Calculated properties

Calculations on a surface Ti atom (bonded to 5 O, and to Cl of the adsorbate; 0.8 Å below the adsorbate-free surface's top heavy atom) beside the adsorbed product of the step MoO2Cl2 → MoO2Cl* + Cl* on pristine anatase TiO2(101) (adsorbate coverage of 0.86 per nm²) with r²SCAN+rVV10 (remark: the product may have lower forms) yield a shortest bond length Ti-O of 1.80 Å, a longest bond length Ti-O of 2.07 Å and a bond length Ti-Cl (to the adsorbate) of 2.88 Å.